DFT results

amorphous InGaZnO₄ quenched at 270 K/ps, O atom (bonded to 2 In and 2 Zn; to 2 In and 1 Zn without the defect; 2.51 Å from the defect) at interstitial H (charge -1; as H on metal; nearest metals Zn at 1.7 Å, In at 2.0 Å, Zn at 2.1 Å, Ga at 2.7 Å and Ga at 3.4 Å) | r²SCAN (remark: not checked against measurements; a learned potential made the glass; usually not the lowest form at this charge; without the cell's charged background, about 0.2 eV higher per unit of positive charge; with the core hole its sign may differ) | initial-state contribution to the O 1s binding energy shift from the average over O atoms in the defect-free film -0.41 eV | initial-state O 1s core-level binding energy shift relative to the same atom in the defect-free structure 0.01 eV